Computed values

r2SCAN gives Nb3Al2Mo3 (Immm) a density of 7.873 g/cm³, a mean distance to the nearest neighbour of 2.716 Å, a lattice constant a of 3.303 Å, a lattice constant b of 4.428 Å, a lattice constant c of 17.89 Å and a mean distance from the Al site to its 14 nearest neighbours of 2.927 Å.

TASK predicts that Pb₂SnSTe₂ (#139) has a calculated smallest direct gap of 0.980 eV.

r2SCAN gives Pt4CuZn3 (I4/mmm) (-1.5% biaxial strain in the (110) plane) a density of states within about 0.2 eV of the Fermi level of 0.254 states/eV per atom, an energy relative to the unstrained cell of 6.342 meV/atom and a mean in-plane stress, positive in tension of -4.881 GPa.

vdW-DF-C09 gives Pt3CuSn6 (R-3m) a density of states within about 0.2 eV of the Fermi level of 0.349 states/eV per atom.

r2SCAN gives CuAsSe (#11) (remark: doubtful: the cell's symmetry or starting geometry may have kept it from a lower structure) a formation energy of 0.00 eV/atom.

rVV10 predicts that Xe (#229) (+3.6% shear strain between [001] and [110]) (remark: doubtful) has a hole mass (harmonic mean over directions) of 1.173 m_e.

LDA gives hexagonal Ge2Sb2Te5 (P-3m1) (+4.5% shear strain between [1-100] and [0001]) (remark: doubtful: the k-mesh, or the interpolation on it, may be too coarse) a density of states within about 0.2 eV of the Fermi level of 0.118 states/eV per atom.

PBEsol gives GdZrSb (#139) (at 4 GPa) a change in volume of -4.252 %.

HSEsol predicts that HfTiMo₂N₂ (#6) has a density of states within about 0.2 eV of the Fermi level of 0.315 states/eV per atom.

MACE-MPA-0+D3(BJ) (machine-learned potential) gives BiCl₅ (#194) a volume of 31.0 Å³/atom.

SCAN+rVV10 gives W2B3 (Cmcm) a density of states within about 0.2 eV of the Fermi level of 0.359 states/eV per atom.

PBEsol predicts that WTa₅Ag₂ (#115) has a lowest optical phonon at the zone centre (negative if imaginary) of 56.12 cm⁻¹.

TASK predicts that Cu2Sb-type MnAlGe (P4/nmm) (+0.5% uniaxial strain along [100]) has a density of states within about 0.2 eV of the Fermi level of 0.413 states/eV per atom, a spin polarisation near the Fermi level of -28.65 % and a largest spin moment on one atom of 3.153 μB. Experimentally, unstrained MnAlGe (Cu2Sb type, P4/nmm) has an ordered moment of 1.7 μB (for Mn, M(I) site).

M06-SX gives Sc₄TaCd₅ (#123) a calculated band gap of 0.00 eV.

PET-OMat-S (machine-learned potential) gives GaSbO₄ (#12) a volume of 12.9 Å³/atom.

HSE06 predicts that SrAsF (#63) (remark: doubtful: it includes the strain energy of another functional's geometry) has a formation energy of -2.42 eV/atom.

SevenNet-l3i5 (machine-learned potential) gives SnZn5Te6 (P3m1) (remark: without LO-TO splitting) a highest zone-center phonon of 181 cm-1.

SevenNet-l3i5 (machine-learned potential) gives HfRu₃C (#221) (-1.6% biaxial strain in the (110) plane) a volume of 13.5 Å³/atom.

rVV10 gives C8H8BrNO2 (P21) (at 2 GPa) a lowest optical phonon at the zone centre (negative if imaginary) of 35.75 cm⁻¹.

PBEsol gives BaPdRuGe₂ (#119) (on the lattice of CaPdRuGe2) a density of states within about 0.2 eV of the Fermi level of 0.496 states/eV per atom.

revTPSS predicts that Mg₂GeTe₄ (#121) has a formation energy of -0.49 eV/atom.

HSE06 predicts that CaScPb₆ (#123) (remark: doubtful) has a density of states within about 0.2 eV of the Fermi level of 0.493 states/eV per atom.

PBEsol gives KZnP (#187) an elastic constant C33 of 54.62 GPa, an elastic constant C44 of 15.08 GPa, a Poisson's ratio (Hill average) of 0.223, a longitudinal speed of sound in a polycrystal of 4.973 km/s, a transverse speed of sound in a polycrystal of 2.968 km/s and an elastic Debye temperature of 339.9 K.

RPA@r2SCAN predicts that NaCaInF₆ (#143) has a formation energy of -3.25 eV/atom.

r2SCAN gives Sn₂S₃ (#12) a density of 4.506 g/cm³, a mean distance to the nearest neighbour of 2.657 Å, a lattice constant a of 6.570 Å, a lattice constant b of 11.52 Å, a lattice constant c of 6.863 Å and a β of the conventional cell of 108.7 °. Measurements on Sn2S3 (ottemannite, Pnma) find a density of 4.806 g/cm³ (calculated from X-ray cell).

RPA@r2SCAN gives HfWSi₂C₄ (#156) (P3m1 order with 40% unlike pairs) an energy relative to the P3m1 order with 20% unlike pairs of 85.39 meV/atom.

PBEsol predicts that Sr2FeNbO6 (I4/m) (remark: not the ground state) has a formation energy of -2.60 eV/atom.

PBEsol predicts that C14 TiCr₂ (-1% biaxial strain in the (0001) plane) has a density of states within about 0.4 eV of the Fermi level of 0.768 states/eV per atom, an energy relative to the unstrained cell of 2.763 meV/atom and a mean in-plane stress, positive in tension of -3.347 GPa.

r2SCAN+rVV10 predicts that Ba₂TiSnS₆ (#99) (-2.4% biaxial strain in the (001) plane, other dimensions held) has a density of states within about 0.2 eV of the Fermi level of 0.185 states/eV per atom.

PBEsol predicts that antiperovskite Lu₃AlC has a density of states within about 0.2 eV of the Fermi level of 0.216 states/eV per atom.

r2SCAN predicts that Ca3Ti2O7 (Cmc21) (+0.75% biaxial strain in the (001) plane) has a volume of 12.1 Å³/atom.

HSE06 predicts that Be₂SnGePAs₃ (#1) has a calculated smallest direct gap of 1.637 eV.